{"formula": "adsorbate-free Ir(111)", "case": "surface Ir atom (bonded to 9 Ir, and to Cl of the adsorbate; level with the adsorbate-free surface's top heavy atom; one of 4 alike) beside reacted SiMeCl3 (split into CH3Cl2Si (on Ir) and Cl (on Ir)), adsorption density 0.98 nm⁻²", "xc": "RPBE ΔSCF on r2SCAN+rVV10 geometries", "remark": "its lab check passed, but had no case like this; other products may be lower", "EB(Ir 4f7/2) (EF = 0, calibrated to one experimental line) [eV]": 60.44, "EB(Ir 4f7/2) − EB(substrate Ir 4f7/2) [eV]": -0.37}